First-principles data

CuInAl (No. 216), in the unit cell of AuInAl by DFT (PBEsol) => electronic DOS in a window of about ±0.2 eV centered on the Fermi energy 0.367 states/eV per atom, mean carrier speed at the Fermi energy 11.54 10⁵ m/s
MnAu2 (No. 139), at a pressure of 10 GPa by DFT (PBEsol) => electronic DOS in a window of about ±0.2 eV centered on the Fermi energy 0.305 states/eV per atom, mean carrier speed at the Fermi energy 8.130 10⁵ m/s, electron spin polarization in an energy window around EF 0.88 %, largest on-site spin moment 3.798 Bohr magnetons; vs lab value: MnAu2 (CaC2 type, I4/mmm) at ambient pressure: ordered moment 3 μB (for Mn)
AgMnO2 (No. 63), (001)-plane biaxial strain: +3% by DFT (PBEsol) (remark: doubtful) => electronic DOS in a window of about ±0.2 eV centered on the Fermi energy 0.142 states/eV per atom, electron spin polarization in an energy window around EF 92.52 %, E_strain 12.14 meV/atom
ordered PbGe0.5Si2.5 (No. 35), in the unit cell of Sn2GeSi5 by DFT (PBE) => electronic DOS in a window of about ±0.2 eV centered on the Fermi energy 0.062 states/eV per atom
ordered RuCo2In0.5Al0.5 (No. 166) by WC => electronic DOS in a window of about ±0.2 eV centered on the Fermi energy 0.709 states/eV per atom, electron spin polarization in an energy window around EF -26.44 %, largest on-site spin moment 1.535 Bohr magnetons
Cu5AuSn2 (Amm2), +1% biaxial strain in the (010) plane, other dimensions held by DFT (PBEsol) => electronic DOS in a window of about ±0.2 eV centered on the Fermi energy 0.262 states/eV per atom
SiC (No. 6), in the unit cell of GeC by r2SCAN meta-GGA => electronic DOS in a window of about ±0.2 eV centered on the Fermi energy 0.222 states/eV per atom
Nb2CSi (No. 59), at a pressure of 12 GPa by SCAN => electronic DOS in a window of about ±0.2 eV centered on the Fermi energy 0.532 states/eV per atom